Calculated properties

At the r²SCAN+SOC level, Hf2Si in I4/mcm (-2% uniaxial strain along [110]) shows a cell volume per atom of 18.3 Å3/atom.

According to CHGNet 0.3.0 (machine-learned potential), YRhIn2 in Cmcm (+1.6% biaxial strain in the (100) plane, other dimensions held) has a strain energy of 5.005 meV per atom and an average in-plane normal stress (+ tensile, − compressive) of 2.098 GPa.

According to r2SCAN, tetragonal magnesium selenate in I-4 has an a-axis lattice constant of 5.367 Å, a c of 7.710 Å, a crystal density of 2.501 g/cm3, a mean nearest-neighbor separation of 1.688 Å, a distance from oxygen to the closest atom in its first coordination shell of 1.637 Å and a longest O bond length in the first coordination shell of 1.637 Å.

At the HSE06 level, orthorhombic LaAgPdAu in Pmmm (cell parameters taken from LaRhPdAu) shows an electronic density of states near the Fermi level (within about 0.2 eV) of 0.560 states/eV per atom and a mean carrier speed at the Fermi energy of 4.988 10⁵ m/s.

According to PET-MAD-S 1.6+D3(BJ) (machine-learned potential), cubic Sr4S3Se in Pm-3m has a lowest zone-center optical phonon frequency (negative if imaginary) of 78.44 cm^-1, a Tr(κL)/3 at 300 K of 11.68 W/(m K) and a κl,avg (300 K, no isotope scattering) of 11.84 W/(m K).

According to HISS, ZrCrN in P4/nmm has a cell volume per atom of 11.9 Å3/atom.

According to HSE06+D3(BJ), O1-nickel dioxide (uniaxially strained by +0.75% along [1-100]) has a calculated direct band gap of 2.535 eV.

According to r²SCANh, rhombohedral In3Al2As5 in R3m (P = 3 GPa) has a calculated bandgap energy of 1.43 eV.